Computed values

Q: What does r2SCAN give for orthorhombic BaF<sub>2</sub>?
A: The mean on-site interatomic force constant (IFC) for Ba is 119 N/m and the mean on-site interatomic force constant (IFC) for F is 56 N/m.

Q: What does r2SCAN+U give for monoclinic Ca<sub>2</sub>YMoO<sub>6</sub> (P2<sub>1</sub>/c)?
A: The mean on-site interatomic force constant (IFC) for Ca is 117 N/m, the mean on-site interatomic force constant (IFC) for Y is 255 N/m, the mean on-site interatomic force constant (IFC) for Mo is 480 N/m and the mean on-site interatomic force constant (IFC) for O is 174 N/m.

Task: estimate the r2SCAN+rVV10 result for orthorhombic CH<sub>10</sub>AlFN<sub>2</sub>O<sub>6</sub>P<sub>2</sub> (Cmcm).
Answer: mean on-site interatomic force constant (IFC) for F 140 N/m

Task: estimate the r2SCAN+rVV10 result for rock-salt BaSe (Fm-3m).
Answer: mean on-site interatomic force constant (IFC) for Ba 68 N/m and mean on-site interatomic force constant (IFC) for Se 59 N/m

Q: What does r2SCAN+rVV10 give for orthorhombic GeAs<sub>2</sub>Te<sub>4</sub> (Pnma)?
A: The mean on-site interatomic force constant (IFC) for Ge is 62 N/m, the mean on-site interatomic force constant (IFC) for As is 81 N/m and the mean on-site interatomic force constant (IFC) for Te is 78 N/m.

Task: estimate the r2SCAN+U result for orthorhombic Mg<sub>30</sub>MnFeO<sub>32</sub> (Pmmm).
Answer: mean on-site interatomic force constant (IFC) for Mg 189 N/m, mean on-site interatomic force constant (IFC) for Mn 191 N/m, mean on-site interatomic force constant (IFC) for Fe 199 N/m and mean on-site interatomic force constant (IFC) for O 196 N/m

Task: estimate the r2SCAN result for orthorhombic Ba<sub>4</sub>In<sub>6</sub>O<sub>13</sub> (Iba2).
Answer: mean on-site interatomic force constant (IFC) for Ba 106 N/m, mean on-site interatomic force constant (IFC) for In 270 N/m and mean on-site interatomic force constant (IFC) for O 149 N/m

Q: What does r2SCAN+rVV10 give for KLiTiSe3 (C2/c)?
A: The mean on-site interatomic force constant (IFC) for K is 24 N/m, the mean on-site interatomic force constant (IFC) for Li is 30 N/m, the mean on-site interatomic force constant (IFC) for Ti is 193 N/m and the mean on-site interatomic force constant (IFC) for Se is 102 N/m.

Q: What does r2SCAN give for orthorhombic CaSF (Cmce)?
A: The mean on-site interatomic force constant (IFC) for Ca is 102 N/m, the mean on-site interatomic force constant (IFC) for S is 138 N/m and the mean on-site interatomic force constant (IFC) for F is 72 N/m.

Task: estimate the r2SCAN result for LiZnPO4 (Pna21).
Answer: mean on-site interatomic force constant (IFC) for Li 72 N/m, mean on-site interatomic force constant (IFC) for Zn 188 N/m, mean on-site interatomic force constant (IFC) for P 1025 N/m and mean on-site interatomic force constant (IFC) for O 349 N/m

Task: estimate the r2SCAN result for TmBi2O4Br (P4/mmm).
Answer: mean on-site interatomic force constant (IFC) for Tm 181 N/m, mean on-site interatomic force constant (IFC) for Bi 224 N/m, mean on-site interatomic force constant (IFC) for O 161 N/m and mean on-site interatomic force constant (IFC) for Br 37 N/m

Task: estimate the r2SCAN result for CaZnSbF (P4/nmm).
Answer: mean on-site interatomic force constant (IFC) for Ca 68 N/m, mean on-site interatomic force constant (IFC) for Zn 67 N/m, mean on-site interatomic force constant (IFC) for Sb 109 N/m and mean on-site interatomic force constant (IFC) for F 62 N/m